DFT results

trigonal TiNb3Co8 in P3m1 / vdW-DF / total magnetic moment per atom: 0.25 μ_B/atom
tetragonal TiNbCu4Al2 in P4/mmm / WC (remark: doubtful) / total magnetic moment per atom: 0.08 μ_B/atom